{"formula": "Cl-for-H exchanged 4H-SiC(0001) (3.1 per nm²) starting from one H on every top Si", "case": "cell area 0.98 nm²", "xc": "r2SCAN+rVV10", "remark": "from a provisional projection; on the hexagonally stacked one of this polytype's two terraces", "back-bond strength as mean ICOHP before modification, Si–C bonds that stay intact at surface Si bonding to 1 added Cl [eV]": -7.02, "average Si-C back-bond ICOHP after surface modification (unbroken bonds, surface Si with 1 added Cl) [eV]": -7.20}